DFT results

Ag diffusion in bulk hcp Ru
functional: r2SCAN
remark: this method missed its lab check
migration energy of the Ag–vacancy pair on Ru sites: 2.36 eV